| formula | symmetry | theory | V/N [Å³/atom] |
|---|---|---|---|
| strontium calcium gold antimonide (SrCaAuSb) | F-43m, cubic | DFT (r2SCAN) | 28.5 |